{"compound": "LiTiO2", "space_group": "I41/amd", "method": "PBEsol", "calculated band gap [eV]": 0.00}
{"compound": "TiMo", "space_group": "P21/m", "system": "(001) surface plane, 5.1 Å film", "method": "PBEsol", "calculated band gap [eV]": 0.00}
{"compound": "NiPt", "space_group": "P-6m2", "system": "(11-20) surface plane, 6.7 Å film", "method": "r2SCAN", "calculated band gap [eV]": 0.00, "experiment": "bulk Pt0.5Ni0.5 (alloy, disordered fcc, Fm-3m): band gap 0 eV (a metal, no gap)"}
{"compound": "Nb8C3N3", "space_group": "C222", "method": "SCAN", "calculated band gap [eV]": 0.00}